Calculated properties

Task: estimate the r2SCAN result for monoclinic Cs$_{11}$La$_{13}$N$_2$Se$_{18}$S$_5$ (space group Pm).
Answer: shear elastic modulus 19 GPa and elastic modulus 47 GPa

Q: What does r2SCAN+rVV10 give for Sc6In5S11 (space group P-3m1)?
A: The shear elastic modulus is 29 GPa and the elastic modulus is 74 GPa.

Q: What does r2SCAN give for monoclinic Nb$_{12}$WO$_{33}$ (space group C2)?
A: The shear elastic modulus is 68 GPa and the elastic modulus is 181 GPa.

Q: What does r2SCAN give for orthorhombic TiTaMo$_4$ (space group Cmmm)?
A: The shear elastic modulus is 106 GPa and the elastic modulus is 275 GPa.

Q: What does r2SCAN give for orthorhombic Ga$_3$AsS$_3$ (space group Pmn2$_1$)?
A: The shear elastic modulus is 27 GPa and the elastic modulus is 66 GPa.

Q: What does r2SCAN+U give for triclinic Li$_{16}$Ni$_4$MoO$_4$(PO$_4$)$_7$ (space group P1)?
A: The shear elastic modulus is 29 GPa and the elastic modulus is 73 GPa.

Task: estimate the r2SCAN+rVV10 result for rhombohedral Zn$_{15}$SiSe$_6$S$_{10}$ (space group R3m).
Answer: shear elastic modulus 18 GPa and elastic modulus 50 GPa

Task: estimate the r2SCAN result for orthorhombic MnBe$_2$P$_2$ (space group Pnnm).
Answer: shear elastic modulus 66 GPa and elastic modulus 156 GPa

Q: What does r2SCAN+rVV10 give for rhombohedral Ba$_3$TeO$_6$ (space group R-3)?
A: The shear elastic modulus is 20 GPa and the elastic modulus is 55 GPa.

Task: estimate the r2SCAN result for Be2GaGeSiN5 (space group C222).
Answer: shear elastic modulus 154 GPa and elastic modulus 374 GPa

Q: What does r2SCAN+rVV10 give for rhombohedral ordered Hg$_{0.25}$Cd$_{0.75}$Te$_2$ (space group R-3)?
A: The shear elastic modulus is 14 GPa and the elastic modulus is 37 GPa.

Task: estimate the r2SCAN result for rhombohedral Zr$_3$InC$_2$Sb (space group R3m).
Answer: shear elastic modulus 67 GPa and elastic modulus 170 GPa

Task: estimate the r2SCAN result for triclinic Sr$_7$LaIr$_4$Ta$_4$O$_{24}$ (space group P1).
Answer: shear elastic modulus 62 GPa and elastic modulus 167 GPa

Task: estimate the r2SCAN+U result for orthorhombic RhMoO$_4$ (space group Cmmm).
Answer: shear elastic modulus 107 GPa and elastic modulus 282 GPa

Q: What does r2SCAN give for orthorhombic Ga$_8$Al$_7$Ge$_2$SiAs$_{14}$ (space group Fmm2)?
A: The shear elastic modulus is 40 GPa and the elastic modulus is 101 GPa.

Q: What does r2SCAN give for hexagonal LuPtAs (space group P-6m2)?
A: The shear elastic modulus is 29 GPa and the elastic modulus is 80 GPa.